Computed values

| Crystal | Space group | System | Method | Remark | Result |
|---|---|---|---|---|---|
| Sc2Y3AlN6 | P2/m | neutral N vacancy (next to 4 Sc and 2 Y), 24-atom cell, from the pure elements | MACE-MPA-0 (machine-learned potential) | - | formation energy 3.06 eV |
| monoclinic HfZr₂Se₅Te | Cm | nanosheet, 2L | PBE+rVV10L | doubtful: the average over energy may be far from the value at the Fermi level itself, and can even change the other way | density of states within about 0.2 eV of the Fermi level 0.136 states/eV per atom |
| SnSb₂S₂Te₂ | - | nanosheet, -0.5% in-plane biaxial strain | PBEsol | - | lattice constant a 4.096 Å; height between the outermost atoms 10.14 Å |
| orthorhombic Ta₂WCN₂(010) | Amm2 | 5.8 Å slab | PBEsol | - | mean distance to the nearest neighbour 2.103 Å; distance between the film's outermost nuclei 4.246 Å; shortest distance between two atoms 2.038 Å |
| VAu4 | I4/m | (110) surface, 9.2 Å film | rSCAN | - | density of states within about 0.2 eV of the Fermi level 0.446 states/eV per atom; spin polarisation near the Fermi level 46.06 %; largest spin moment on one atom 2.299 μB |
| CsRbO6Cl2 | R3m | Se substituting for Cl (site 2 of 2), 1 in 6 | PBE | - | net spin moment of the cell 1.002 μB; largest spin moment on one atom 0.198 μB |
| orthorhombic AlSc₂N₃(001) | Immm | 13.9 Å slab | revPBE | - | ionization energy 2.83 eV |
| SnO | Pmn21 | sheet, 4 layers | LDA | - | cleavage energy 0.30 J/m2 |